Simulation summary

| Crystal | Space group | Method | Result |
|---|---|---|---|
| tetragonal CaZn2Ga2 | I4/mmm | r2SCAN meta-GGA | ε_2^inter(0.5 eV) 22; ε_2^inter(0.75 eV) 18; ε_2^inter(1 eV) 15; ε_2^inter(1.25 eV) 10; ε_2^inter(1.5 eV) 11; ε_2^inter(2 eV) 14 |
| monoclinic Ge2SiSe6 | C2/c | r2SCAN+rVV10 shifted to the HSE06 gap | calculated blueshift of the absorption onset from the bandgap 0.27 eV; direct absorption onset at α = 10 μm⁻¹ 2.67 eV; direct-transition absorption coefficient α(589 nm) 0.097 per μm; theoretical maximum power conversion efficiency of a 0.5 μm thick solar cell from direct absorption 15.5 % |
| La2Pt4GaP3 | P-4m2 | r2SCAN meta-GGA | density of states at the Fermi level with spin-orbit coupling 0.39 per eV per atom |
| PaZrI6 | P-31m | r2SCAN+rVV10 | Bader volume averaged over Pa sites 23.2 Å^3; Bader volume averaged over Zr sites 16.0 Å^3; Bader volume averaged over I sites 47.9 Å^3 |